First-principles data

Task: estimate the RPBE result for Sc_Zr in MgCu2-type ZrW2 (doped with 25% scandium).
Answer: D(E) averaged from about 0.4 eV below to about 0.4 eV above EF 0.595 states/eV per atom

Q: What does PBE give for Ca_Mg in MgMnTe2 in P-4m2 (1 out of 8)?
A: The energy of substitution is -0.88 eV.

Q: What does revPBE give for CaZn3F8 in Pm-3m?
A: The maximum phonon frequency at Γ (simulation cell) is 440.7 cm^-1.

Q: What does PBEsol give for Cu2FI in P3m1?
A: The maximum phonon frequency at Γ (simulation cell) is 379.9 cm^-1.

Q: What does LDA give for the (010) face of Ga3P2As in Cm (5.8 Å slab)?
A: The IP is 5.50 eV.

Q: What does PBEsol give for V substituting for Ti in HfTiH4 in R-3m (1 in 4) (remark: doubtful: it includes the strain energy of another functional's geometry)?
A: The energy of substitution is 1.17 eV.

Q: What does PET-OMAD-S (machine-learned potential) give for Li3NbS4 in P-43m?
A: The arithmetic mean of the Voigt and Reuss shear moduli is 5.87 GPa, the polycrystalline Young's modulus (Hill) is 14.91 GPa, the c11 is 29.17 GPa, the c12 is 1.58 GPa, the c44 is 3.03 GPa and the Voigt-Reuss-Hill Poisson ratio ν_VRH is 0.269.

Q: What does PBEsol give for ordered Hf0.5Ti0.5O2 in C2/m?
A: The volume is 12.6 Å^3/atom.

Q: What does PET-OMat-S (machine-learned potential) give for Co2PtNiSi4 in Pm?
A: The volume is 12.8 Å^3/atom.

Q: What does PET-OMAD-S (machine-learned potential) give for the (10-10) surface of NiAs-type ZrTe in P63/mmc (6.4 Å film)?
A: The surface energy per unit area is 0.63 J/m2.

Task: estimate the PBEsol result for Si16C15N in I-43m.
Answer: length of lattice vector a 8.693 Å

Task: estimate the LDA result for hexagonal FeSe in P63/mmc.
Answer: D(E) averaged from about 0.4 eV below to about 0.4 eV above EF 1.219 states/eV per atom, spin polarization near the Fermi level -42.33 % and maximum local spin moment 2.063 μB